Y24Al7IrO48 [P1, No. 1]
functional: r²SCAN
remark: the magnetic order is undecided
net magnetic moment μ: 0.03 μB per atom

Nb3Bi [Pm-3n], (211) surface
functional: r²SCAN
WF: 3.78 eV

6H-Ba3ZnSb2O9(0001)
functional: r²SCAN
E_surf: 0.93 J/m^2

BaYCl5 [C2/c, No. 15]
functional: DD-r2SCANH with spin-orbit coupling
calculated band gap: 6.78 eV